With ωB97M-V/SMD//B3LYP-D4, we obtain for Ge–Ge bond rupture on HF2⁻ attack in aqueous medium (germanium represented by the cluster Ge(GeH3)(OH)2–GeH3) (associative attack at 1 molar etchant, with 3 more water molecules included explicitly) (remark: this method missed its lab check; ωB97M-V's barriers for Ge and SiGe are far above those from measured etch rates) a ΔΔG‡_solv (continuum model, 25 °C) of 77.2 kJ mol⁻¹, a ZPE contribution to ΔG‡ at 25 °C of -1.3 kJ mol⁻¹, a thermal enthalpy correction to ΔG‡ (excluding ZPE) at 25 °C of -2.1 kJ mol⁻¹ and an entropy correction (-TΔS) to the Gibbs activation energy at 25 °C of 58.7 kJ mol⁻¹.